First-principles data

DFT (r2SCAN) predicts that W segregated at the Σ9 (114)[1-10] symmetric tilt grain boundary in fcc Rh (1.23 nm² per solute atom) (remark: only its sign was checked against measurements; the host has moments that may be an artifact; the fracture surfaces are metastable) has a Rice-Wang change in the work of separation per solute atom (negative if embrittling) (solute at its most stable site on either fracture surface) of -0.33 eV and a change in the work of separation per area (solute at its most stable site on either fracture surface) of -0.04 J/m².
RPBE gives chlorine solute at the Σ7 CSL symmetric tilt boundary (321)[-111] in fcc copper (0.96 nm² per solute atom) (remark: only its sign in r2SCAN was checked against measurements) a Rice-Wang change in the work of separation per solute atom (negative if embrittling) (solute left where the cleavage finds it) of -2.46 eV.
rev-vdW-DF2 gives Si solute at the Cu(111)∥BLG coincidence-lattice interface (solute density one per 0.66 nm², 12:13 coincidence cell, 16.1° rotation, graphene strained by -1.5% and -1.5%) (remark: the same calculation in r2SCAN missed its lab check; an idealized interface, with no sites tried inside the graphene) a Rice-Wang change in the work of separation per solute atom (negative if embrittling) (solute on the Cu fracture surface) of -0.02 eV.
DFT (r2SCAN) predicts that P substituting for Al at the coincidence interface of Al3Sc(111) with N-terminated TiN(111) (one solute atom per 0.87 nm², matched at 1:4 surface cells, rotated by 0°, TiN strained by -3.4% and -3.4%) (remark: this method missed its lab check; an idealized interface, with no sites tried inside the TiN; the conductor would break within itself first) has a Rice-Wang change in the work of separation per solute atom (negative if embrittling) (solute on the Al3Sc fracture surface) of -0.93 eV and a change in the work of separation per area (solute on the Al3Sc fracture surface) of -0.17 J/m².
RPBE gives Cl at the coincidence interface of Cu(111) with Ru(0001) (one solute atom per 0.72 nm², matched at 13:12 surface cells, rotated by 16.1°, Ru strained by -2.7% and -2.7%) (remark: the same calculation in r2SCAN missed its lab check; an idealized interface, with no sites tried inside the Ru; the conductor would break within itself first) a Rice-Wang change in the work of separation per solute atom (negative if embrittling) (solute on the Cu fracture surface) of -3.02 eV.
DFT (PBEsol) gives interstitial F at a Σ5 (310)[001] symmetric tilt grain boundary in Cu3Au-structured Al<sub>3</sub>Sc (1.06 nm² per solute atom) (remark: not checked against measurements) a Rice-Wang change in the work of separation per solute atom (negative if embrittling) (solute at its most stable site on either fracture surface) of -1.49 eV.
RPBE predicts that interfacial C in the Ir(111)/Ta-TaN(0001) coincidence interface (Ta-terminated TaN, WC structure type) (solute coverage 1 atom per 1.02 nm², 16:13 coincidence cell, 13.9° rotation, TaN strained 2.7% and 2.7%) (remark: the same calculation in r2SCAN missed its lab check; an idealized interface, with no sites tried inside the TaN; the conductor would break within itself first) has a Rice-Wang change in the work of separation per solute atom (negative if embrittling) (solute on the TaN fracture surface) of -1.23 eV.
DFT (r2SCAN) predicts that Si impurity at the Σ9 (114)[1-10] symmetric tilt grain boundary in body-centered cubic Mo (0.84 nm² per solute atom) (remark: only its sign was checked against measurements) has a Rice-Wang change in the work of separation per solute atom (negative if embrittling) (solute at its most stable site on either fracture surface) of -0.47 eV and a change in the work of separation per area (solute at its most stable site on either fracture surface) of -0.09 J/m².
DFT (r2SCAN) gives interfacial Ti in the Ir(111)/SiO<sub>2</sub>(0001) coincidence interface (crystalline SiO<sub>2</sub>, α-quartz structure, O-terminated) (solute coverage 1 atom per 0.83 nm², 13:4 coincidence cell, 13.9° rotation, SiO<sub>2</sub> strained -0.4% and -0.4%) (remark: this method missed its lab check; an idealized interface, with no sites tried inside the SiO2; the partner has distorted; the fracture surfaces are metastable; the bare oxygen-rich face may have a lower form) a Rice-Wang change in the work of separation per solute atom (negative if embrittling) (solute on the Ir fracture surface) of 2.32 eV and a change in the work of separation per area (solute on the Ir fracture surface) of 0.45 J/m².
DFT (r2SCAN) gives interstitial C at the metastable form of the coincidence interface of NiAl(110) with N-terminated wurtzite AlN(000-1) (solute coverage 1 atom per 0.93 nm², 8:11 coincidence cell, 12.4° rotation, AlN strained 3.7% and -2.7%) (remark: this method missed its lab check; an idealized interface, with no sites tried inside the AlN; the clean interface may be only metastable; the conductor would break within itself first; the fracture surfaces are metastable) a Rice-Wang change in the work of separation per solute atom (negative if embrittling) (solute on the NiAl fracture surface) of -0.03 eV and a change in the work of separation per area (solute on the NiAl fracture surface) of -0.01 J/m².
RPBE predicts that As substituting for Si at the coincidence interface of Si-terminated CoSi2(111) with N-terminated WC-type TaN(0001) (one solute atom per 0.86 nm², matched at 7:12 surface cells, rotated by 10.9°, TaN strained by -2.2% and -2.2%) (remark: the same calculation in r2SCAN missed its lab check; an idealized interface, with no sites tried inside the TaN; a lower structure may exist; the clean interface may be only metastable; the conductor would break within itself first; the fracture surfaces are metastable) has a Rice-Wang change in the work of separation per solute atom (negative if embrittling) (solute on the CoSi2 fracture surface) of -1.07 eV.
RPBE gives Pd at the coincidence interface of Cu(111) with N-terminated WC-type TaN(0001) (one solute atom per 0.66 nm², matched at 4:3 surface cells, rotated by 30°, TaN strained by -0.6% and -0.6%) (remark: the same calculation in r2SCAN missed its lab check; an idealized interface, with no sites tried inside the TaN; the fracture surfaces are metastable) a Rice-Wang change in the work of separation per solute atom (negative if embrittling) (solute on the TaN fracture surface) of 1.25 eV.
RPBE gives chlorine substituting for silicon at the Σ3 (111)[1-10] symmetric tilt grain boundary in fluorite NiSi<sub>2</sub> (0.88 nm² per solute atom) (remark: not checked against measurements) a Rice-Wang change in the work of separation per solute atom (negative if embrittling) (solute at its most stable site on either fracture surface) of -1.86 eV.
RPBE predicts that interfacial Mg in the Ru(0001)/β-Si<sub>3</sub>N<sub>4</sub>(0001) coincidence-lattice supercell (solute coverage 1 atom per 1.58 nm², 25:3 coincidence cell, 30° rotation, Si<sub>3</sub>N<sub>4</sub> strained 2.6% and 2.6%) (remark: the same calculation in r2SCAN missed its lab check; an idealized interface, with no sites tried inside the Si3N4) has a Rice-Wang change in the work of separation per solute atom (negative if embrittling) (solute on the Ru fracture surface) of -0.03 eV.
RPBE gives W-for-Al substitution at the Σ5 (310)[001] symmetric tilt grain boundary in IrAl of CsCl type (0.85 nm² per solute atom) (remark: not checked against measurements) a Rice-Wang change in the work of separation per solute atom (negative if embrittling) (solute left where the cleavage finds it) of 1.04 eV.
DFT (PBEsol) predicts that Cl substituting for Ru at the metastable form of the coincidence interface of RuAl(110) with O-terminated α-quartz SiO2(0001) (solute coverage 1 atom per 1.26 nm², 10:6 coincidence cell, 0° rotation, SiO<sub>2</sub> strained 1.1% and -1%) (remark: the same calculation in r2SCAN missed its lab check; an idealized interface, with no sites tried inside the SiO2; the partner has distorted; the clean interface may be only metastable; a lower, rearranged form isn't counted; the interface was relaxed in a higher electronic state; the conductor would break within itself first; the fracture surfaces are metastable; the bare oxygen-rich face may have a lower form) has a Rice-Wang change in the work of separation per solute atom (negative if embrittling) (solute on the RuAl fracture surface) of -0.80 eV.
DFT (PBEsol) predicts that Mn at the coincidence boundary between Cu (111) and hexagonal wurtzite AlN (000-1) terminated by N (solute coverage 1 atom per 0.72 nm², 13:9 coincidence cell, 13.9° rotation, AlN strained -2.2% and -2.2%) (remark: the same calculation in r2SCAN missed its lab check; an idealized interface, with no sites tried inside the AlN; the fracture surfaces are metastable; the conductor would break within itself first; includes a transfer of charge that parted faces wouldn't have) has a Rice-Wang change in the work of separation per solute atom (negative if embrittling) (solute on the AlN fracture surface) of -2.15 eV.
RPBE predicts that interstitial N at the coincidence interface of NiAl(110) with Si-terminated 3C-SiC(111) (one solute atom per 1.16 nm², matched at 10:14 surface cells, rotated by 10.9°, SiC strained by 1.4% and -0.6%) (remark: the same calculation in r2SCAN missed its lab check; an idealized interface, with no sites tried inside the SiC) has a Rice-Wang change in the work of separation per solute atom (negative if embrittling) (solute on the NiAl fracture surface) of 1.08 eV.
DFT (PBEsol) gives P substituting for Co at the Σ9 (221)[1-10] symmetric tilt grain boundary in fluorite CoSi2 (one solute atom per 1.27 nm²) (remark: not checked against measurements) a Rice-Wang change in the work of separation per solute atom (negative if embrittling) (solute at its most stable site on either fracture surface) of -1.68 eV.
RPBE predicts that Mo at the [0001] Σ13 (31-40) symmetric tilt grain boundary in hcp Ru (0.83 nm² per solute atom) (remark: only its sign in r2SCAN was checked against measurements; the host has moments that may be an artifact) has a Rice-Wang change in the work of separation per solute atom (negative if embrittling) (solute left where the cleavage finds it) of 0.30 eV.
rev-vdW-DF2 predicts that interstitial O at the coincidence interface of NiAl(110) with two sheets of graphene (solute density one per 1.04 nm², 9:20 coincidence cell, 30° rotation, graphene strained by 0.8% and -1.2%) (remark: the same calculation in r2SCAN missed its lab check; an idealized interface, with no sites tried inside the graphene) has a Rice-Wang change in the work of separation per solute atom (negative if embrittling) (solute on the NiAl fracture surface) of -0.05 eV.
DFT (PBEsol) predicts that N at the coincidence interface of Ru(0001) with N-terminated TiN(111) (one solute atom per 1.01 nm², matched at 16:13 surface cells, rotated by 13.9°, TiN strained by 0.3% and 0.3%) (remark: the same calculation in r2SCAN missed its lab check; an idealized interface, with no sites tried inside the TiN) has a Rice-Wang change in the work of separation per solute atom (negative if embrittling) (solute on the TiN fracture surface) of -1.05 eV.
DFT (PBEsol) predicts that N at the coincidence interface of Rh(111) with N-terminated WC-type TaN(0001) (one solute atom per 1.00 nm², matched at 16:13 surface cells, rotated by 13.9°, TaN strained by 1.5% and 1.5%) (remark: the same calculation in r2SCAN missed its lab check; an idealized interface, with no sites tried inside the TaN; the fracture surfaces are metastable) has a Rice-Wang change in the work of separation per solute atom (negative if embrittling) (solute on the TaN fracture surface) of -0.46 eV.
RPBE gives S substituting for Al at the coincidence interface of Al3Sc(111) with N-terminated WC-type TaN(0001) (one solute atom per 0.87 nm², matched at 1:4 surface cells, rotated by 0°, TaN strained by -1.6% and -1.6%) (remark: the same calculation in r2SCAN missed its lab check; an idealized interface, with no sites tried inside the TaN; the fracture surfaces are metastable; the conductor would break within itself first) a Rice-Wang change in the work of separation per solute atom (negative if embrittling) (solute on the Al3Sc fracture surface) of -1.08 eV.